First-principles data

Task: estimate the r²SCAN+rVV10//rev-vdW-DF2 result for the reaction [RuCl2(CO)3]2(g) + 5/2 Si2H6(g) → Ru2Si3(s) + 2 SiCl2(g) + 6 CO(g) + 15/2 H2(g) (remark: this method missed its lab check, putting depositions too far uphill).
Answer: electronic energy of reaction 3.14 eV, reaction free energy at 200 °C with each gas at 1 bar -5.01 eV, reaction free energy at 300 °C with each gas at 1 bar -6.54 eV and reaction free energy at 400 °C with each gas at 1 bar -8.06 eV

Q: What does optB88-vdW//rev-vdW-DF2 give for the reaction Rh(C2H4)2(acac)(g) → Rh(s) + CH2CO(g) + 2 C2H4(g) + C2H2(g) + CO(g) + 3/2 H2(g) (acac: acetylacetonate) (remark: this method missed its lab check, putting depositions too far uphill)?
A: The electronic energy of reaction is 5.63 eV, the reaction free energy at 200 °C with each gas at 1 bar is 0.95 eV, the reaction free energy at 300 °C with each gas at 1 bar is 0.11 eV and the reaction free energy at 400 °C with each gas at 1 bar is -0.72 eV.

Q: What does RPBE//rev-vdW-DF2 give for the reaction MoOCl4(g) + 5 SiH3Cl(g) → MoSi2(s) + 2 SiCl2(g) + SiO(g) + 5 H2(g) + 5 HCl(g) (remark: this method missed its lab check, putting depositions too far uphill)?
A: The electronic energy of reaction is 3.89 eV, the reaction free energy at 200 °C with each gas at 1 bar is -0.57 eV, the reaction free energy at 300 °C with each gas at 1 bar is -1.42 eV and the reaction free energy at 400 °C with each gas at 1 bar is -2.27 eV.

Q: What does rev-vdW-DF2 give for the reaction Ir(CH2CHCHCH2)Cp(g) + 7/2 H2(g) → Ir(s) + 9/2 C2H4(g) (remark: this method missed its lab check, putting depositions too far uphill)?
A: The electronic energy of reaction is -0.81 eV, the reaction free energy at 200 °C with each gas at 1 bar is -1.05 eV, the reaction free energy at 300 °C with each gas at 1 bar is -1.19 eV and the reaction free energy at 400 °C with each gas at 1 bar is -1.32 eV.

Q: What does rev-vdW-DF2 give for the reaction Ni(iPr-dad)2(g) + 3 Al(CH3)3(g) → NiAl3(s) + 6 CH3CCH(g) + 3/2 C2H2(g) + 4 HCN(g) + 14 H2(g) (iPr-dad: 1,4-diisopropyl-1,4-diazabutadiene) (remark: this method missed its lab check, putting depositions too far uphill)?
A: The electronic energy of reaction is 25.16 eV, the reaction free energy at 200 °C with each gas at 1 bar is 7.81 eV, the reaction free energy at 300 °C with each gas at 1 bar is 4.90 eV and the reaction free energy at 400 °C with each gas at 1 bar is 1.96 eV.

Task: estimate the r²SCAN+rVV10//rev-vdW-DF2 result for the reaction Co(CO)3(NO)(g) + 2/3 Si3H8(g) → CoSi2(s) + 3 CO(g) + 8/3 H2(g) + NO(g) (remark: this method missed its lab check, putting depositions too far uphill).
Answer: electronic energy of reaction 1.87 eV, reaction free energy at 200 °C with each gas at 1 bar -1.28 eV, reaction free energy at 300 °C with each gas at 1 bar -1.87 eV and reaction free energy at 400 °C with each gas at 1 bar -2.45 eV

Task: estimate the RPBE//rev-vdW-DF2 result for the reaction Mo(acac)3(g) + 15/4 CH3OH(g) → Mo(s) + 39/4 CO(g) + 9 CH4(g) (acac: acetylacetonate) (remark: this method missed its lab check, putting depositions too far uphill).
Answer: electronic energy of reaction 3.36 eV, reaction free energy at 200 °C with each gas at 1 bar -7.72 eV, reaction free energy at 300 °C with each gas at 1 bar -9.76 eV and reaction free energy at 400 °C with each gas at 1 bar -11.77 eV

Q: What does optB88-vdW//rev-vdW-DF2 give for the reaction 7 Al(CH3)3(g) + TiI4(g) → Al3Ti(s) + 4 AlI(g) + 21 CH3(g) (remark: this method missed its lab check, putting depositions too far uphill)?
A: The electronic energy of reaction is 42.30 eV, the reaction free energy at 200 °C with each gas at 1 bar is 29.50 eV, the reaction free energy at 300 °C with each gas at 1 bar is 27.24 eV and the reaction free energy at 400 °C with each gas at 1 bar is 24.99 eV.

Q: What does RPBE//rev-vdW-DF2 give for the reaction 1/4 TiSi2(s) + SiH3Cl(g) → 3/2 Si(s) + 1/4 TiCl4(g) + 3/2 H2(g) (remark: this method missed its lab check, putting depositions too far uphill)?
A: The electronic energy of reaction is -0.10 eV, the reaction free energy at 200 °C with each gas at 1 bar is -0.44 eV, the reaction free energy at 300 °C with each gas at 1 bar is -0.50 eV and the reaction free energy at 400 °C with each gas at 1 bar is -0.57 eV.

Task: estimate the r²SCAN+rVV10//rev-vdW-DF2 result for solid ruthenium formation via RuCl₄(g) + 2/3 Al(CH₃)₃(g) → Ru(s) + 2/3 AlCl₃(g) + 2 CH₃Cl(g) (remark: this method missed its lab check, putting depositions too far uphill).
Answer: electronic energy of reaction -3.51 eV, reaction free energy at 200 °C with each gas at 1 bar -3.85 eV, reaction free energy at 300 °C with each gas at 1 bar -3.93 eV and reaction free energy at 400 °C with each gas at 1 bar -4.00 eV

Q: What does optB88-vdW//rev-vdW-DF2 give for the reaction TaCp(CO)4(g) + 3 Al(CH3)3(g) + 28/11 H2(g) → Al3Ta(s) + CpH(g) + 27/22 C2H4(g) + 4 CO(g) + 72/11 CH4(g) (remark: this method missed its lab check, putting depositions too far uphill)?
A: The electronic energy of reaction is 0.09 eV, the reaction free energy at 200 °C with each gas at 1 bar is -2.90 eV, the reaction free energy at 300 °C with each gas at 1 bar is -3.57 eV and the reaction free energy at 400 °C with each gas at 1 bar is -4.20 eV.

Q: What does rev-vdW-DF2 give for the reaction Ta(CH3O)5(g) + 4 SiH3Cl(g) → TaSi2(s) + 2 SiCl2(g) + 5 CO(g) + 27/2 H2(g) (remark: this method missed its lab check, putting depositions too far uphill)?
A: The electronic energy of reaction is 12.58 eV, the reaction free energy at 200 °C with each gas at 1 bar is 1.14 eV, the reaction free energy at 300 °C with each gas at 1 bar is -0.79 eV and the reaction free energy at 400 °C with each gas at 1 bar is -2.75 eV.

Task: estimate the optB88-vdW//rev-vdW-DF2 result for the gas-to-solid reaction forming one NiSi₂(s) from Ni(CH₂CHCH₂)₂(g) and 2 SiH₄(g), with 2 CH₃CHCH₂(g) and 3 H₂(g) as by-products (remark: this method missed its lab check, putting depositions too far uphill).
Answer: electronic energy of reaction -2.78 eV, reaction free energy at 200 °C with each gas at 1 bar -3.89 eV, reaction free energy at 300 °C with each gas at 1 bar -4.13 eV and reaction free energy at 400 °C with each gas at 1 bar -4.38 eV

Task: estimate the RPBE//rev-vdW-DF2 result for the reaction 3 Mo(CO)6(g) + 2 SiH2Cl2(g) → Mo3Si(s) + SiCl4(g) + 18 CO(g) + 2 H2(g) (remark: this method missed its lab check, putting depositions too far uphill).
Answer: electronic energy of reaction 12.49 eV, reaction free energy at 200 °C with each gas at 1 bar 0.87 eV, reaction free energy at 300 °C with each gas at 1 bar -1.33 eV and reaction free energy at 400 °C with each gas at 1 bar -3.50 eV

Q: What does RPBE//rev-vdW-DF2 give for the reaction Ti(CH3CH(CH3)O)4(g) + 2/3 Si3H8(g) → TiSi2(s) + 4 CH3C(CH3)O(g) + 14/3 H2(g) (remark: this method missed its lab check, putting depositions too far uphill)?
A: The electronic energy of reaction is 4.26 eV, the reaction free energy at 200 °C with each gas at 1 bar is -1.16 eV, the reaction free energy at 300 °C with each gas at 1 bar is -2.12 eV and the reaction free energy at 400 °C with each gas at 1 bar is -3.09 eV.

Q: What does RPBE//rev-vdW-DF2 give for the reaction 3/2 RhSi(s) + Rh(CH2CHCH2)3(g) → 1/2 Rh5Si3(s) + 21/4 C(s) + 15/4 CH4(g) (remark: this method missed its lab check, putting depositions too far uphill)?
A: The electronic energy of reaction is -5.33 eV, the reaction free energy at 200 °C with each gas at 1 bar is -7.07 eV, the reaction free energy at 300 °C with each gas at 1 bar is -7.40 eV and the reaction free energy at 400 °C with each gas at 1 bar is -7.71 eV.

Task: estimate the optB88-vdW//rev-vdW-DF2 result for the reaction 3 Ir(EtCp)(cod)(g) + 5 SiH2Cl2(g) → Ir3Si5(s) + 3 cyclo[C(CHCH3)CHCHCHCH](g) + 3 CHCCCH(g) + 6 C2H2(g) + 21/2 H2(g) + 10 HCl(g) (cod: 1,5-cyclooctadiene) (remark: this method missed its lab check, putting depositions too far uphill).
Answer: electronic energy of reaction 34.29 eV, reaction free energy at 200 °C with each gas at 1 bar 13.21 eV, reaction free energy at 300 °C with each gas at 1 bar 9.52 eV and reaction free energy at 400 °C with each gas at 1 bar 5.79 eV

Q: What does RPBE//rev-vdW-DF2 give for the reaction 5 IrSi(s) + Ir(acac)3(g) → 2 Ir3Si(s) + 3 SiO2(s) + 39/4 C(s) + 21/4 CH4(g) (acac: acetylacetonate) (remark: this method missed its lab check, putting depositions too far uphill)?
A: The electronic energy of reaction is -13.31 eV, the reaction free energy at 200 °C with each gas at 1 bar is -15.44 eV, the reaction free energy at 300 °C with each gas at 1 bar is -15.81 eV and the reaction free energy at 400 °C with each gas at 1 bar is -16.16 eV.

Task: estimate the r²SCAN+rVV10//rev-vdW-DF2 result for the reaction 1/2 IrSi(s) + Ir(CH2CHCH2)3(g) → 1/2 Ir3Si(s) + 21/4 C(s) + 15/4 CH4(g) (remark: this method missed its lab check, putting depositions too far uphill).
Answer: electronic energy of reaction -5.81 eV, reaction free energy at 200 °C with each gas at 1 bar -7.53 eV, reaction free energy at 300 °C with each gas at 1 bar -7.85 eV and reaction free energy at 400 °C with each gas at 1 bar -8.16 eV

Task: estimate the rev-vdW-DF2 result for the reaction 2 Ni(acac)2(g) + SiCl4(g) + 16 H2(g) → Ni2Si(s) + 10 C2H4(g) + 4 HCl(g) + 8 H2O(g) (acac: acetylacetonate) (remark: this method missed its lab check, putting depositions too far uphill).
Answer: electronic energy of reaction 2.58 eV, reaction free energy at 200 °C with each gas at 1 bar -0.06 eV, reaction free energy at 300 °C with each gas at 1 bar -0.95 eV and reaction free energy at 400 °C with each gas at 1 bar -1.78 eV

Task: estimate the optB88-vdW//rev-vdW-DF2 result for the reaction 1/2 [NiCl2]2(g) + 2 SiH2I2(g) → NiSi(s) + SiCl2(g) + 2 H2(g) + 2 I2(g) (remark: this method missed its lab check, putting depositions too far uphill).
Answer: electronic energy of reaction 0.61 eV, reaction free energy at 200 °C with each gas at 1 bar -0.71 eV, reaction free energy at 300 °C with each gas at 1 bar -0.95 eV and reaction free energy at 400 °C with each gas at 1 bar -1.20 eV

Task: estimate the optB88-vdW//rev-vdW-DF2 result for the reaction Co(Me-amd)2(g) + 4/3 AlH(CH3)2(g) → CoAl(s) + 1/3 AlH2(Me-amd)(g) + 5/3 CH3CN(g) + 13/6 C2H4(g) + 5/3 HCN(g) + 25/6 H2(g) (Me-amd: N,N'-dimethylacetamidinate) (remark: this method missed its lab check, putting depositions too far uphill).
Answer: electronic energy of reaction 3.22 eV, reaction free energy at 200 °C with each gas at 1 bar -2.34 eV, reaction free energy at 300 °C with each gas at 1 bar -3.29 eV and reaction free energy at 400 °C with each gas at 1 bar -4.24 eV

Task: estimate the r²SCAN+rVV10//rev-vdW-DF2 result for the reaction Si3H8(g) → 3 Si(s) + 4 H2(g) (remark: not checked against measurements).
Answer: electronic energy of reaction -0.72 eV, reaction free energy at 200 °C with each gas at 1 bar -2.15 eV, reaction free energy at 300 °C with each gas at 1 bar -2.41 eV and reaction free energy at 400 °C with each gas at 1 bar -2.68 eV

Q: What does optB88-vdW//rev-vdW-DF2 give for the reaction Nb(CH3O)5(g) + Si2Cl6(g) + 1/2 H2(g) → NbSi2(s) + 5 HCHO(g) + 6 HCl(g) (remark: this method missed its lab check, putting depositions too far uphill)?
A: The electronic energy of reaction is 12.59 eV, the reaction free energy at 200 °C with each gas at 1 bar is 5.96 eV, the reaction free energy at 300 °C with each gas at 1 bar is 4.79 eV and the reaction free energy at 400 °C with each gas at 1 bar is 3.63 eV.